First-principles data

Compound; Space group; Case; Functional; Remark; Result
h-BN; No. 194; complex of Si replacing B and Al replacing B (Si_B–Al_B), experimental lattice constants, q = -1; DFT (r2SCAN); -; "q_Bader(N) for one atom 1.2 Å from the defect center -2.29 e; q_Bader(N) for one atom 1.8 Å from the defect center -2.25 e; q_Bader(N) for one atom 2.3 Å from the defect center -2.25 e; mean Bader charge per atom for 2 B atoms lying 2.3 Å from the defect center 2.22 e; q_Bader(N) for one atom 2.4 Å from the defect center -2.25 e; q_Bader(B) for one atom 2.9 Å from the defect center 1.62 e"
adsorbate-free Ir(111); -; "N atom (in a molecule with no bond to the surface; bonded to 2 C and Si) of intact adsorbed SiH3(NiPr2), coverage = 0.98/nm2"; r2SCAN on r2SCAN+rVV10 geometries; at best metastable, as a reacted form is lower; "Bader effective charge of nitrogen in the ground state -1.53 e; net Bader charge of the core-ionized nitrogen atom, core-hole charge included -1.35 e; Bader electrons gained by the adsorbate upon core-hole creation (overestimates the charge transfer) 0.30"
wurtzite GaN; P63mc; Ag on Ga's site, charge -2; DFT (r2SCAN); -; "q_Bader(N) for one atom 2.2 Å from the defect center -1.58 e; mean Bader charge per atom for 3 N atoms lying 2.3 Å from the defect center -1.58 e; mean Bader charge per atom for 3 Ga atoms lying 3.1 Å from the defect center 1.62 e; mean Bader charge per atom for 8 Ga atoms lying 3.2 Å from the defect center 1.62 e"
β-Si3N4(0001) with 6.0 Si-H and 6.0 NH per nm²; -; "surface N atom (bonded to 2 H and 2 Si; donating an H bond to Br; 0.1 Å below the adsorbate-free surface's top heavy atom) beside reacted HBr (split into Br (with no bond to the surface) and H (on N)), coverage = 0.67/nm2"; r2SCAN on r2SCAN+rVV10 geometries; other products may be lower; "Bader effective charge of nitrogen in the ground state -1.80 e; net Bader charge of the core-ionized nitrogen atom, core-hole charge included -1.55 e"
bare Cu(111); -; "N atom (bonded to 2 C and As; one of 2 alike) of intact adsorbed As(NMe2)3, coverage 1.14 per nm²"; r2SCAN on r2SCAN+rVV10 geometries; the hole is probably overscreened in this small cell; "net Bader charge of the core-ionized nitrogen atom, core-hole charge included -1.17 e; Bader electrons gained by the adsorbate upon core-hole creation (overestimates the charge transfer) 0.62"
AlN(10-10), with one F on each top Al and one H on each top N; -; N atom (bonded to 2 C and Hf, and to Al of the surface) of intact adsorbed Hf(NMe2)4, coverage = 1.08/nm2; r2SCAN on r2SCAN+rVV10 geometries; -; "Bader effective charge of nitrogen in the ground state -1.36 e; net Bader charge of the core-ionized nitrogen atom, core-hole charge included -1.25 e; Bader electrons gained by the adsorbate upon core-hole creation (overestimates the charge transfer) 0.14"
hydroxylated α-Al2O3(0001) termination with 15.3 μ-OH/nm²; -; "N atom (in C12H29N3Ta; bonded to 2 C and Ta; one of 2 alike) of the adsorbed product of the step O-H* + Ta(NtBu)(NEt2)3 → O-Ta(NtBu)(NEt2)2* + HNEt2, coverage = 0.73/nm2"; r2SCAN on r2SCAN+rVV10 geometries; the product may have lower forms; "Bader effective charge of nitrogen in the ground state -1.25 e; net Bader charge of the core-ionized nitrogen atom, core-hole charge included -1.19 e; Bader electrons gained by the adsorbate upon core-hole creation (overestimates the charge transfer) 0.17"
Re; P63/mmc; interstitial N at the I2 stacking fault on (0001); DFT (r2SCAN); -; "Q_Bader(N), lowest-energy fault site -1.47 e; nearest-neighbor distance of N at the most stable fault site 2.063 Å; Bader charge on N in the bulk-like region far from the fault -1.47 e; shortest interatomic distance to N at a site far from the fault 2.042 Å; ΔV_rel at a site remote from the fault plane 6.0 Å^3"